First-principles data

crystal  space group  case  functional  remark  result  observed
PdAuSn6Bi2  P2  -2.4% biaxial strain parallel to (100)  DFT-PBEsol  -  maximum first-shell Pd–neighbour separation r_max 2.858 Å; perpendicular strain ε⊥ along the (100) normal 3.204 %  -
ordered Zr0.5Ti0.5O2  P2/c  (010)-plane biaxial strain: +2%, cell clamped out of plane  DFT (r2SCAN)  doubtful  direction-averaged hole mass mh (harmonic mean) 1.848 mₑ  -
hcp Pt  -  +1.5% biaxial strain parallel to (0001)  EAM (force field)  without LO-TO splitting  highest phonon wavenumber at q = 0 (without LO–TO splitting) 142 cm⁻¹  -
CrGaF5  Immm  +1.5% biaxial strain parallel to (010)  SevenNet-0 (machine-learned potential)  -  ΔE vs. the undeformed cell 4.514 meV atom⁻¹; mean in-plane stress σ∥ (positive = tensile) 3.449 GPa  -
InGaTeSe  P2/m  uniaxial strain ε = -1.6% along [001]  DFT (r2SCAN)  -  density of electronic states g(E) within roughly 0.4 eV on either side of the Fermi level 0.349 states/eV per atom; ΔE vs. the undeformed cell 0.967 meV atom⁻¹; uniaxial normal stress (compression negative) -0.655 GPa  -
ordered In0.75Ga0.25Te  I422  -  PET-MAD-S 1.6 (machine-learned potential)  without LO-TO splitting  highest phonon wavenumber at q = 0 (without LO–TO splitting) 184 cm⁻¹  -
LiSi2  P-3m1  -  DFT-PBEsol  -  minimum optical phonon frequency ω_min at the Γ point (imaginary modes negative) 200.0 cm⁻¹  -
InGa3AlN5  Cm  +1% uniaxial strain along [100]  DFT-PBE  -  cell volume per atom 12 Å3/atom  -
ordered Sn0.5Ge0.5  I-4m2  +1.6% biaxial strain parallel to (001)  DFT (LDA)  -  density of electronic states g(E) within roughly 0.2 eV on either side of the Fermi level 0.131 states/eV per atom  -
TaRuN2  P-6m2  -  PET-OMat-S (machine-learned potential)  without LO-TO splitting  highest phonon wavenumber at q = 0 (without LO–TO splitting) 577 cm⁻¹  -
HgSiO3  C2/m  -  PBE+D3(BJ)  -  enthalpy of formation -1.6 eV atom⁻¹  -
ZnS  P3m1  -  DFT-PBE  -  electron band mass 0.18 mₑ  ZnS (phase not stated): electron mass 0.28 m_e (at Γ)
CaSrZr2O6  Pmm2  -  MACE-MPA-0 (machine-learned potential)  -  cell volume per atom 15 Å3/atom  -
antiperovskite Co4N  -  uniaxial strain ε = +1.6% along [111]  DFT-PBEsol  -  cell volume per atom 10 Å3/atom  -
Ge  P43212  -  DFT (LDA)  doubtful: it includes the strain energy of another functional's geometry  energy relative to the lonsdaleite phase 91.85 meV atom⁻¹  -
Sr2NbSnO6  P4/mmm  -  DFT-PBE  -  density of electronic states g(E) within roughly 0.2 eV on either side of the Fermi level 0.144 states/eV per atom  -